Simulation summary

We ran harmonic transition-state theory on optB88-vdW//rev-vdW-DF2 on the MoI(a) → Mo(a) + I(a) dissociation step on the Mo(111) facet (remark: the same calculation in rev-vdW-DF2 missed its lab check on barriers) and found that its log10 of the forward rate constant in s⁻¹ (200 °C) is 9.8, its log10 of the forward rate constant in s⁻¹ (300 °C) is 10.2, its log10 of the forward rate constant in s⁻¹ (400 °C) is 10.5 and its log10 of the backward rate constant in s⁻¹ (300 °C, per site at unit coverages) is 9.0.
We ran harmonic transition-state theory on r²SCAN+rVV10//rev-vdW-DF2 on the loss of one H atom from adsorbed HCO to the Pt(111) surface, leaving CO* and H* (remark: the same calculation in rev-vdW-DF2 missed its lab check on barriers) and found that its log10 of the forward rate constant in s⁻¹ (200 °C) is 10.6, its log10 of the forward rate constant in s⁻¹ (300 °C) is 10.9, its log10 of the forward rate constant in s⁻¹ (400 °C) is 11.1 and its log10 of the backward rate constant in s⁻¹ (300 °C, per site at unit coverages) is 0.2.
When MoOBr2(ad) → MoBr2(ad) + O(ad) on β-Mo2N(001) (Mo/N-terminated) is calculated with harmonic transition-state theory on RPBE//rev-vdW-DF2, the log10 of the forward rate constant in s⁻¹ (200 °C) is 4.7, the log10 of the forward rate constant in s⁻¹ (300 °C) is 6.1, the log10 of the forward rate constant in s⁻¹ (400 °C) is 7.1 and the log10 of the backward rate constant in s⁻¹ (300 °C, per site at unit coverages) is 8.8.
When dissociation of adsorbed Al(C2H5) into Al* and C2H5* on Al/Rh-terminated RhAl(110) is calculated with harmonic transition-state theory on RPBE//rev-vdW-DF2, the log10 of the forward rate constant in s⁻¹ (200 °C) is -6.9, the log10 of the forward rate constant in s⁻¹ (300 °C) is -3.6, the log10 of the forward rate constant in s⁻¹ (400 °C) is -1.3 and the log10 of the backward rate constant in s⁻¹ (300 °C, per site at unit coverages) is 7.7.
When the loss of one H atom from adsorbed CH3CH(CH3)O to the Ir(111) surface, leaving CH3C(CH3)O* and H* is calculated with harmonic transition-state theory on r²SCAN+rVV10//rev-vdW-DF2 (remark: the same calculation in rev-vdW-DF2 missed its lab check on barriers), the log10 of the forward rate constant in s⁻¹ (200 °C) is 12.0, the log10 of the forward rate constant in s⁻¹ (300 °C) is 12.2, the log10 of the forward rate constant in s⁻¹ (400 °C) is 12.4 and the log10 of the backward rate constant in s⁻¹ (300 °C, per site at unit coverages) is 8.7.
We ran harmonic transition-state theory on optB88-vdW//rev-vdW-DF2 on the elementary step CH2CHCH* → CHCHCH* + H* at the Co/Si-terminated (110) surface of CoSi2 (remark: the same calculation in rev-vdW-DF2 missed its lab check on barriers) and found that its log10 of the forward rate constant in s⁻¹ (200 °C) is 4.4, its log10 of the forward rate constant in s⁻¹ (300 °C) is 6.0, its log10 of the forward rate constant in s⁻¹ (400 °C) is 7.1 and its log10 of the backward rate constant in s⁻¹ (300 °C, per site at unit coverages) is 2.6.
When the reaction CH2* → CH* + H* on Ru/Si-terminated CsCl-type RuSi(110) is calculated with harmonic transition-state theory on rev-vdW-DF2 (remark: this method missed its lab check on barriers), the log10 of the forward rate constant in s⁻¹ (200 °C) is 11.1, the log10 of the forward rate constant in s⁻¹ (300 °C) is 11.5, the log10 of the forward rate constant in s⁻¹ (400 °C) is 11.7 and the log10 of the backward rate constant in s⁻¹ (300 °C, per site at unit coverages) is 11.0.
We ran harmonic transition-state theory on optB88-vdW//rev-vdW-DF2 on the loss of one H atom from adsorbed RuO(OH) to the Ru(10-11) surface, leaving RuO2* and H* (remark: the same calculation in rev-vdW-DF2 missed its lab check on barriers) and found that its log10 of the forward rate constant in s⁻¹ (200 °C) is 4.5, its log10 of the forward rate constant in s⁻¹ (300 °C) is 6.1, its log10 of the forward rate constant in s⁻¹ (400 °C) is 7.2 and its log10 of the backward rate constant in s⁻¹ (300 °C, per site at unit coverages) is 2.9.
We ran harmonic transition-state theory on optB88-vdW//rev-vdW-DF2 on the elementary step CH3CC* → CH2CC* + H* at the Al/Co-terminated (110) surface of CoAl (remark: the same calculation in rev-vdW-DF2 missed its lab check on barriers) and found that its log10 of the forward rate constant in s⁻¹ (200 °C) is 2.7, its log10 of the forward rate constant in s⁻¹ (300 °C) is 4.4, its log10 of the forward rate constant in s⁻¹ (400 °C) is 5.5 and its log10 of the backward rate constant in s⁻¹ (300 °C, per site at unit coverages) is 4.7.
When *CH3C(CH3)N → *CH3C(CH2)N + *H on theta-CuAl2(001) (Al-terminated) is calculated with harmonic transition-state theory on r²SCAN+rVV10//rev-vdW-DF2 (remark: the same calculation in rev-vdW-DF2 missed its lab check on barriers), the log10 of the forward rate constant in s⁻¹ (200 °C) is 3.5, the log10 of the forward rate constant in s⁻¹ (300 °C) is 5.3, the log10 of the forward rate constant in s⁻¹ (400 °C) is 6.5 and the log10 of the backward rate constant in s⁻¹ (300 °C, per site at unit coverages) is 5.1.
When the ε-TaN(10-11) surface reaction Ta(NH)Br2(ad) + H(ad) → Ta(NH)Br(ad) + HBr(ad) (N termination) is calculated with harmonic transition-state theory on optB88-vdW//rev-vdW-DF2 (remark: the same calculation in rev-vdW-DF2 missed its lab check on barriers; a much lower path may exist; only an estimate, as no saddle converged), the log10 of the forward rate constant in s⁻¹ (200 °C, per site at unit coverages) is -25.7, the log10 of the forward rate constant in s⁻¹ (300 °C, per site at unit coverages) is -18.6, the log10 of the forward rate constant in s⁻¹ (400 °C, per site at unit coverages) is -13.6 and the log10 of the backward rate constant in s⁻¹ (300 °C, per site at unit coverages) is 3.4.
We ran harmonic transition-state theory on r²SCAN+rVV10//rev-vdW-DF2 on the loss of one H atom from adsorbed CH2OH to the W(110) surface, leaving HCHO* and H* (remark: the same calculation in rev-vdW-DF2 missed its lab check on barriers) and found that its log10 of the forward rate constant in s⁻¹ (200 °C) is 8.9, its log10 of the forward rate constant in s⁻¹ (300 °C) is 9.7, its log10 of the forward rate constant in s⁻¹ (400 °C) is 10.2 and its log10 of the backward rate constant in s⁻¹ (300 °C, per site at unit coverages) is -3.8.
When SiH3F(a) → SiH3(a) + F(a) on the Si-terminated (111) face of TiSi2, Strukturbericht C54 is calculated with harmonic transition-state theory on optB88-vdW//rev-vdW-DF2 (remark: the same calculation in rev-vdW-DF2 missed its lab check on barriers; the saddle has no imaginary mode on a rigid slab), the log10 of the forward rate constant in s⁻¹ (200 °C) is 6.6, the log10 of the forward rate constant in s⁻¹ (300 °C) is 7.6, the log10 of the forward rate constant in s⁻¹ (400 °C) is 8.2, the log10 of the backward rate constant in s⁻¹ (300 °C, per site at unit coverages) is 7.6 and the log10 of the reaction probability per collision from the gas (300 °C) is -5.0.
We ran harmonic transition-state theory on optB88-vdW//rev-vdW-DF2 on the reaction CH3CH2C* → CH3CHC* + H* on Sc/Si-terminated ScSi(010) (axes c < a < b) (remark: the same calculation in rev-vdW-DF2 missed its lab check on barriers; the program warned about an electronic state) and found that its log10 of the forward rate constant in s⁻¹ (200 °C) is 7.5, its log10 of the forward rate constant in s⁻¹ (300 °C) is 8.4 and its log10 of the forward rate constant in s⁻¹ (400 °C) is 9.2.
We ran harmonic transition-state theory on optB88-vdW//rev-vdW-DF2 on cleavage of fluorine from surface-bound SiF3CH3, with SiF2CH3 and F both staying adsorbed, on TaSi2(10-12) terminated by silicon (remark: the same calculation in rev-vdW-DF2 missed its lab check on barriers) and found that its log10 of the forward rate constant in s⁻¹ (200 °C) is 2.7, its log10 of the forward rate constant in s⁻¹ (300 °C) is 4.3, its log10 of the forward rate constant in s⁻¹ (400 °C) is 5.4, its log10 of the backward rate constant in s⁻¹ (300 °C, per site at unit coverages) is 5.1 and its log10 of the reaction probability per collision from the gas (300 °C) is -7.9.
We ran harmonic transition-state theory on r²SCAN+rVV10//rev-vdW-DF2 on the reaction Hf(N(CH3)2)2N* → Hf(N(CH3)2)N* + N(CH3)2* on Hf/N-terminated HfN(100) (remark: the same calculation in rev-vdW-DF2 missed its lab check on barriers; the saddle has no imaginary mode on a rigid slab; the program warned about an electronic state) and found that its log10 of the forward rate constant in s⁻¹ (200 °C) is -2.5, its log10 of the forward rate constant in s⁻¹ (300 °C) is 0.2 and its log10 of the forward rate constant in s⁻¹ (400 °C) is 2.1.
We ran harmonic transition-state theory on rev-vdW-DF2 on the loss of one H atom from adsorbed CH2C(C)OH to the Rh(211) surface, leaving CHC(C)OH* and H* (remark: this method missed its lab check on barriers) and found that its log10 of the forward rate constant in s⁻¹ (200 °C) is 11.3, its log10 of the forward rate constant in s⁻¹ (300 °C) is 11.6, its log10 of the forward rate constant in s⁻¹ (400 °C) is 11.8 and its log10 of the backward rate constant in s⁻¹ (300 °C, per site at unit coverages) is 6.9.
When the reaction cyclo[CH(SiCl3)CHCHCHCH]* → (Cp)* + SiCl3* on Si-terminated tetragonal MoSi2(112) is calculated with harmonic transition-state theory on RPBE//rev-vdW-DF2 (remark: the saddle is mainly another motion than the bond's breaking), the log10 of the forward rate constant in s⁻¹ (200 °C) is -3.7, the log10 of the forward rate constant in s⁻¹ (300 °C) is -0.6, the log10 of the forward rate constant in s⁻¹ (400 °C) is 1.5 and the log10 of the reaction probability per collision from the gas (300 °C) is -15.2.
We ran harmonic transition-state theory on optB88-vdW//rev-vdW-DF2 on the surface reaction Ni(CO)4(ads) → Ni(CO)3(ads) + CO(ads) on Ni/Si-terminated NiSi(111) with preadsorbed Si at a coverage of 5.2 nm⁻² (in-plane cell area 1.16 nm²) (remark: the same calculation in rev-vdW-DF2 missed its lab check on clean surfaces' barriers; the surface itself rearranges; an adsorbed state may be short-lived; the barrier may be far too high, as the top wasn't joined to the reactant; no saddle, as the path falls straight to the products) and found that its log10 of the forward rate constant in s⁻¹ (200 °C) is 12.9, its log10 of the forward rate constant in s⁻¹ (300 °C) is 13.1 and its log10 of the forward rate constant in s⁻¹ (400 °C) is 13.1.
We ran harmonic transition-state theory on optB88-vdW//rev-vdW-DF2 on the reaction CH2CNH* → CH2CN* + H* on Si-terminated NiSi2(111) (remark: the same calculation in rev-vdW-DF2 missed its lab check on barriers) and found that its log10 of the forward rate constant in s⁻¹ (200 °C) is -0.7, its log10 of the forward rate constant in s⁻¹ (300 °C) is 1.8, its log10 of the forward rate constant in s⁻¹ (400 °C) is 3.7, its log10 of the backward rate constant in s⁻¹ (300 °C, per site at unit coverages) is 2.4 and its log10 of the reaction probability per collision from the gas (300 °C) is -0.3.
When the reaction CH2NC(CH3)NCH(a) → CH2NC(CH3)NC(a) + H(a) on δ-Ni2Si(100), Ni termination, b < a < c axis convention is calculated with harmonic transition-state theory on optB88-vdW//rev-vdW-DF2 (remark: the same calculation in rev-vdW-DF2 missed its lab check on barriers), the log10 of the forward rate constant in s⁻¹ (200 °C) is 7.1, the log10 of the forward rate constant in s⁻¹ (300 °C) is 8.2, the log10 of the forward rate constant in s⁻¹ (400 °C) is 9.0 and the log10 of the backward rate constant in s⁻¹ (300 °C, per site at unit coverages) is 8.8.
When the reaction AlH(N(CH3)3)* → Al(N(CH3)3)* + H* on Al-terminated γ-TiAl(110) is calculated with harmonic transition-state theory on optB88-vdW//rev-vdW-DF2 (remark: the same calculation in rev-vdW-DF2 missed its lab check on barriers), the log10 of the forward rate constant in s⁻¹ (200 °C) is 11.2, the log10 of the forward rate constant in s⁻¹ (300 °C) is 11.6, the log10 of the forward rate constant in s⁻¹ (400 °C) is 11.9 and the log10 of the backward rate constant in s⁻¹ (300 °C, per site at unit coverages) is 8.6.
When the elementary step Al(CH3)2* + NiCl2* → Al(CH3)2Cl* + NiCl* on Al/Ni-terminated NiAl(110) is calculated with harmonic transition-state theory on rev-vdW-DF2 (remark: this method missed its lab check on barriers; the saddle is only one stage's, and another may be higher; DFT didn't follow the whole path), the log10 of the forward rate constant in s⁻¹ (200 °C, per site at unit coverages) is 8.1, the log10 of the forward rate constant in s⁻¹ (300 °C, per site at unit coverages) is 8.8, the log10 of the forward rate constant in s⁻¹ (400 °C, per site at unit coverages) is 9.2 and the log10 of the backward rate constant in s⁻¹ (300 °C, per site at unit coverages) is 9.4.
We ran harmonic transition-state theory on rev-vdW-DF2 on cleavage of chlorine from surface-bound SiCl3F, with SiCl2F and Cl both staying adsorbed, on NbSi2(10-12) terminated by silicon (remark: this method missed its lab check on barriers) and found that its log10 of the forward rate constant in s⁻¹ (200 °C) is 6.8, its log10 of the forward rate constant in s⁻¹ (300 °C) is 7.8, its log10 of the forward rate constant in s⁻¹ (400 °C) is 8.4, its log10 of the backward rate constant in s⁻¹ (300 °C, per site at unit coverages) is -1.6 and its log10 of the reaction probability per collision from the gas (300 °C) is -5.3.
When the reaction Al(N(CH3)2)2* + TaI5* → Al(N(CH3)2)2I* + TaI4* on Al-terminated Al3Ta(110) is calculated with harmonic transition-state theory on RPBE//rev-vdW-DF2, the log10 of the forward rate constant in s⁻¹ (200 °C, per site at unit coverages) is 9.3, the log10 of the forward rate constant in s⁻¹ (300 °C, per site at unit coverages) is 9.8, the log10 of the forward rate constant in s⁻¹ (400 °C, per site at unit coverages) is 10.1 and the log10 of the backward rate constant in s⁻¹ (300 °C, per site at unit coverages) is -2.8.
When the reaction SiHF3* → SiF3* + H* on Si-terminated Mo3Si(110) is calculated with harmonic transition-state theory on rev-vdW-DF2 (remark: this method missed its lab check on barriers), the log10 of the forward rate constant in s⁻¹ (200 °C) is 13.0, the log10 of the forward rate constant in s⁻¹ (300 °C) is 13.1, the log10 of the forward rate constant in s⁻¹ (400 °C) is 13.1, the log10 of the backward rate constant in s⁻¹ (300 °C, per site at unit coverages) is 12.6 and the log10 of the reaction probability per collision from the gas (300 °C) is 0.0.
We ran harmonic transition-state theory on r²SCAN+rVV10//rev-vdW-DF2 on the reaction Co(PF3)* → Co* + PF3* on Co/Si-terminated CoSi(100) precovered with 15.4 Si per nm² (in-plane cell area 1.17 nm²) (remark: the same calculation in rev-vdW-DF2 missed its lab check on clean surfaces' barriers; the surface itself rearranges; the layer rearranges into a higher form than its reference, and a lower one may exist; the barrier may be too high, as the path starts above the reactants' lowest state; the slab's lower magnetic state isn't used) and found that its log10 of the forward rate constant in s⁻¹ (200 °C) is 2.0, its log10 of the forward rate constant in s⁻¹ (300 °C) is 4.0, its log10 of the forward rate constant in s⁻¹ (400 °C) is 5.4 and its log10 of the backward rate constant in s⁻¹ (300 °C, per site at unit coverages) is 9.4.
When SiHCH3* → CH3* + SiH* on Cu(111) is calculated with harmonic transition-state theory on RPBE//rev-vdW-DF2, the log10 of the forward rate constant in s⁻¹ (200 °C) is -1.3, the log10 of the forward rate constant in s⁻¹ (300 °C) is 1.2, the log10 of the forward rate constant in s⁻¹ (400 °C) is 2.9 and the log10 of the backward rate constant in s⁻¹ (300 °C, per site at unit coverages) is 10.4.